Simulation summary

1. β-gallium sesquioxide [C2/m], arsenic substituting for oxygen (As(O)), 4i Wyckoff site, 3 Ga neighbours, mean distance 1.87 Å: HSE06 (remark: this charge state isn't settled) distance from the As atom to its nearest neighbour, O (charge +7) 1.71 Å, displacement of the As atom from the lattice site (charge +7) 2.45 Å